{"formula": "Ir3NiMg2Si4", "sg": "P-4m2", "xc": "DFT-r2SCAN", "minimum Ir–Si interatomic distance [angstrom]": 2.35, "minimum Ni–Si interatomic distance [angstrom]": 2.35, "minimum Mg–Si interatomic distance [angstrom]": 2.93}
{"formula": "PdNi2Se2", "sg": "I4/mmm", "xc": "DFT-r2SCAN", "minimum Ni–Se interatomic distance [angstrom]": 2.34, "minimum Pd–Se interatomic distance [angstrom]": 2.53}